PBEsol predicts that Li3GdSb2 (P-3m1) (on the lattice of Li3AcSb2) has a mean distance to the nearest neighbour of 2.900 Å and a mean distance from the Gd site to its 14 nearest neighbours of 3.554 Å.
r²SCAN gives GaNbCN (P-6m2) (on the lattice of ScNbCN) a mean distance to the nearest neighbour of 2.175 Å and a mean distance from the Ga site to its 6 nearest neighbours of 2.256 Å.
r²SCAN predicts that orthorhombic BaZn2Si2O7 (Cmcm) (+4.5% shear strain between [100] and [001]) has a mean distance to the nearest neighbour of 1.759 Å, a shortest distance from Zn to its first shell of neighbours of 1.944 Å and a longest distance from Zn to its first shell of neighbours of 1.990 Å.
PBEsol predicts that TiRuNi3Co3 (Amm2) (on the lattice of TiRuNi3Al3) has a mean distance to the nearest neighbour of 2.477 Å and a mean distance from the Co site to its 14 nearest neighbours of 2.697 Å.